Simulation summary

According to DFT-r2SCAN, orthorhombic PtPd2 (Cmcm) (uniaxial [001] strain of -4.5%, laterally clamped) (remark: without LO-TO splitting) has a highest optical phonon frequency at Γ of 242 cm-1.